DFT results

Crystal, Space group, Functional, Remark, Result
BiN3S4Cl4, P-1, r2SCAN+rVV10 shifted to the HSE06 gap, -, long-wavelength refractive index 2.12; high-frequency dielectric constant 4.49; real refractive index (589 nm) 2.24; birefringence Δn at long wavelengths 0.466; refractive-index anisotropy at 589 nm 0.582; Abbe number (ν_d) 11
Fe4Zr3Ge4, Immm, DFT-r2SCAN, -, Zr 4d orbital occupancy per atom 3.2; Zr 4d-band center vs. E_F (occupied states) -2.46 eV; Fe 3d orbital occupancy per atom 6.8; Fe 3d-band center vs. E_F (occupied states) -2.59 eV; Ge 4s orbital occupancy per atom 1.4; Ge 4s-band center vs. E_F (occupied states) -9.61 eV
Al3ZnZr3Ge2, P-62m, DFT-r2SCAN, -, mean atomic volume 17 Å³ per atom
Sn4InS5, I4/m, DFT-r2SCAN, -, minimum tin–sulfur bond distance d_min 2.80 Å; minimum indium–sulfur bond distance d_min 2.83 Å
Al3GaCu4La2, P-4m2, DFT-r2SCAN, "metallic, and in good metals electrons carry most of the heat", ratio of bulk to shear moduli (K/G) 3.14; longitudinal acoustic velocity 4.57 km/s; transverse speed of sound 2.16 km/s; average elastic wave velocity v_m 2.43 km/s; Debye characteristic temperature 273 K; minimum lattice thermal conductivity 0.70 W/m·K
Pa(SO4)2I, P-3m1, DFT-r2SCAN, -, electron DOS mass m_de 7.6 m_0; conduction-band effective DOS at room temperature 5.2e+20 cm⁻³; energy separation to the next conduction band 0.05 eV; hole effective mass m_p* 6.7 m_0; valence band DOS mass 9.9 m_0; effective density of states in the valence band at room temperature 7.9e+20 cm⁻³
Al3NiHf3Si2, P-62m, DFT-r2SCAN, -, "ħω_p (intraband, unscreened) 2.95 eV; minimum unscreened plasma energy over polarizations 2.23 eV; ħω of the lowest plasmon 18.26 eV; fraction of incident sunlight absorbed by an opaque specimen 45 %; visible light transmission (VLT) through a 10 nm film 20 %; hyperbolic bandwidth 0.00 eV"
NaPTeO5, P-1, DFT-r2SCAN, -, ratio of bulk to shear moduli (K/G) 1.52; longitudinal acoustic velocity 4.26 km/s; transverse speed of sound 2.52 km/s; average elastic wave velocity v_m 2.79 km/s; Debye characteristic temperature 351 K; minimum lattice thermal conductivity 0.92 W/m·K
IrNb5, Cmmm, DFT-r2SCAN, -, ε_1 at 633 nm -15; dielectric loss factor ε″ at 633 nm wavelength 33
Ni3Sn2Se2, R-3m, DFT-r2SCAN, -, "Drude plasma energy ħΩ_p 3.43 eV; v_F,rms 3.89 ×10⁵ m/s; λ × ρ_0 17.9 ×10⁻¹⁶ Ω m²; ħω_p,min 2.61 eV; Drude plasma energy (maximum over directions) 3.77 eV; resistivity × MFP along the best axis 14.8 ×10⁻¹⁶ Ω m²"
Hf2AgTeO8, Cmmm, DFT-HSE06, -, calculated min. direct gap 2.13 eV; calculated electronic band gap E_g with SOC included 2.09 eV
Th(AsO4)Cl, C2/m, r2SCAN shifted to the HSE06 gap, -, long-wavelength refractive index 1.82; high-frequency dielectric constant 3.31; real refractive index (589 nm) 1.84; birefringence Δn at long wavelengths 0.104; refractive-index anisotropy at 589 nm 0.112; Abbe number (ν_d) 45
W4TaHf, F-43m, DFT-r2SCAN, -, interband contribution to ε_2 at 0.5 eV 12; interband contribution to ε_2 at 0.75 eV 13; interband contribution to ε_2 at 1 eV 15; interband contribution to ε_2 at 1.25 eV 16; interband contribution to ε_2 at 1.5 eV 26; interband contribution to ε_2 at 2 eV 33
Fe(BF4)2, C2/m, r2SCAN+U+rVV10, -, ratio of bulk to shear moduli (K/G) 1.96; longitudinal acoustic velocity 3.47 km/s; transverse speed of sound 1.91 km/s; average elastic wave velocity v_m 2.13 km/s; Debye characteristic temperature 282 K; minimum lattice thermal conductivity 0.80 W/m·K
CaRu2CP, Cmcm, DFT-r2SCAN, -, avg. Bader vol. (Ca) 12.0 Å³; avg. Bader vol. (Ru) 16.2 Å³; avg. Bader vol. (C) 12.7 Å³; avg. Bader vol. (P) 16.2 Å³
ZnAg2O2, P43212, DFT-r2SCAN, -, avg. Bader vol. (Ag) 17.8 Å³; avg. Bader vol. (Zn) 10.6 Å³; avg. Bader vol. (O) 12.3 Å³